DFT (PBE) predicts that wurtzite aluminium antimonide (space group P6$_3$mc) (remark: doubtful: it includes the strain energy of another functional's geometry) has an energy relative to the zinc blende structure of 8.92 meV/atom.